Calculated properties

According to transition-state theory on r2SCAN+rVV10, the reaction SiMe3Cl → SiC3H9* + Cl* (SiMe3Cl = chlorotrimethylsilane) on clean W(110) (1.13 nm² supercell, gas pressure 10 Pa) (remark: this method missed its lab check on sticking probabilities; with estimated vibrations) has a base-10 logarithm of the Arrhenius A factor for reaction from the adsorbed precursor state in s⁻¹ at 250 °C of 12.0 and a base-10 logarithm of the unimolecular rate constant from the adsorbed state in s⁻¹ at 250 °C of 7.5.